Calculated properties

According to GGA-PBEsol, PdSeS (P21/c) has a lowest zone-center optical phonon frequency (negative if imaginary) of 29.36 cm^-1.
At the PET-MAD-S 1.6 (machine-learned potential) level, a neutral Ru-on-Ti antisite in TiNbRuMo (F-43m) (32-atom cell, from the pure elements) shows an energy of formation of 0.32 eV.
According to PBEsol+D3(BJ), a freestanding sheet of δ-GaSe (P63mc) (number of layers: 3) has an average electron effective mass of 0.13 m_e.
According to GGA-PBE, fluorite-type CoSi2 has a density of states within about 0.4 eV of the Fermi energy of 0.343 states/eV per atom.
According to r2SCAN+SOC, the (101) face of tetragonal RhPt (P4/mmm) (t_film = 15.8 Å) (remark: doubtful: it includes the strain energy of another functional's geometry) has a surface energy σ of 1.99 J/m2.
According to WC, a rubidium substitutional in cubic K (Im-3m) (1 in every 32 substituted) has a density of states within about 0.4 eV of the Fermi energy of 0.697 states/eV per atom.
According to DFT-LDA, a neutral missing nitrogen atom (site 4 of 6) in monoclinic ordered Ga0.5Al0.5N (Cm) (36-atom supercell, elemental reference states) (remark: doubtful: it includes the strain energy of another functional's geometry) has an energy of formation of 6.67 eV.
At the PET-OMat-S (machine-learned potential) level, a freestanding sheet of monoclinic WMoVS6 (Cm) (number of layers: 1) (remark: doubtful: it includes the strain energy of another functional's geometry) shows a ΔHf of -0.88 eV/atom.
According to DFT-LDA, the (100) face of orthorhombic HfWO4 (Cmmm) (t_film = 6.8 Å) has a work function of 4.76 eV.
According to GGA-PBEsol, rhombohedral ZrSn3S8 (R-3m) has a lattice parameter a of 7.319 angstrom and a length of lattice vector c of 17.88 angstrom.
At the HSE level, the (100) surface of Si3GeSn2 (Imm2) (4.2 Å film, hydrogen-capped) shows an ionization potential of 5.25 eV.
According to r²SCAN, a freestanding sheet of monoclinic Ta4MoS10 (Cm) (number of layers: 1) has a density of states within about 0.2 eV of the Fermi energy of 0.461 states/eV per atom.
At the r²SCAN level, a neutral missing bismuth atom in anti-ThCr2Si2-type La2BiO2 (25-atom supercell, elemental reference states) shows an energy of formation of 1.34 eV.
According to GGA-PBEsol, the (100) face of tetragonal YRu2P2 (I4/mmm) (t_film = 10.0 Å) has a work function of 4.25 eV.
According to GLLB-SC, monoclinic ordered Cd0.5Zn0.5Se0.375Te0.625 (Pm) has a direction-averaged hole mass mh (harmonic mean) of 0.232 m_e.
According to GGA-PBE, the (11-20) face of hexagonal HfMoN2 (P-6m2) (t_film = 5.9 Å) has a work function of 3.94 eV.
At the GGA-PBEsol level, SrTiO3 (Pm) shows a lattice parameter a of 3.894 angstrom, a b-axis lattice constant of 3.894 angstrom and a length of lattice vector c of 3.905 angstrom.
According to GGA-PBEsol, the (0001) face of rhombohedral Sc2O3 (R-3c) (t_film = 9.6 Å) has a calculated smallest valence-to-conduction band gap at the same k-point of 4.210 eV. When bulk Sc2O3 (Ia-3) is measured, the band gap is 6.0 eV (approximate).
At the GGA-PBEsol level, the (010) surface of Pt2GeSi (Pmc21) (18.1 Å film) shows a surface energy σ of 1.96 J/m2.
At the r2SCAN+SOC level, tantalum-site zirconium in trigonal TiTaNb2N4 (P3m1) (1 in every 4 substituted) shows a density of states within about 0.4 eV of the Fermi energy of 0.306 states/eV per atom.
According to GGA-PBE, the (010) surface of Cd2ZnSTe2 (Cm) (6.6 Å film) has a surface energy σ of 0.25 J/m2.
According to PET-OMat-S+D3(BJ) (machine-learned potential), Al substituting for Mo in 2H-MoSe2 (P63/mmc) (under +3% of biaxial strain in the (0001) plane, 1 in 8) has a substitution energy E_sub of 2.06 eV.
According to HSE06@PBE, the (11-20) face of trigonal Sn2PbSeTe2 (P3m1) (t_film = 6.6 Å) has a calculated bandgap energy of 0.65 eV.
According to r²SCAN, a neutral missing barium atom in cubic BaAl2 (Fd-3m) (24-site supercell, μ_Al at the Al-rich limit) has an energy of formation of 1.40 eV.
According to GGA-PBE, a neutral missing oxygen atom in orthorhombic Li2CuO2 (Immm) (25-atom simulation cell) has a M_tot per cell of 3 μB and a largest local spin magnetic moment μ_spin of 0.541 μB.
At the GGA-PBE level, a neutral Ru vacancy (site 1 of 3) in Ru5Pt (P-6m2) (under +1.5% of biaxial strain in the (0001) plane, 24-atom cell) shows an average outward displacement of the defect's nearest neighbors of -0.029 angstrom and a largest displacement of a host atom of 0.076 angstrom.
According to WC, palladium-site nickel in tetragonal PdPb2 (I4/mcm) (1 in every 8 substituted) has a density of states within about 0.4 eV of the Fermi energy of 0.510 states/eV per atom.
At the PET-OMat-S (machine-learned potential) level, a neutral missing zinc atom in triclinic ordered Cd0.75Zn0.25S0.5Se0.5 (P1) (32-atom supercell, elemental reference states) shows an energy of formation of 3.34 eV.
According to PBEsol+D3(BJ), a freestanding sheet of trigonal BeCl2 (P-3m1) (number of layers: 2) has an electron affinity of 1.73 eV.
At the r2SCAN+D4 level, the (110) face of cubic CdO (F-43m) (t_film = 5.5 Å) shows an electron affinity of 4.63 eV.
According to GGA-PBE, cubic ordered AlSb0.25P0.75 (P-43m) has a calculated largest gap near EF of 0.523 eV and a calculated energy gap between occupied and unoccupied states of 0.523 eV.
According to HSE06@PBE, tellurium-site chlorine (site 3 of 4) in triclinic MoTe4Br (P-1) (1 in every 16 substituted) has a calculated energy gap between occupied and unoccupied states of 0.688 eV and a largest local spin magnetic moment μ_spin of 0.267 μB.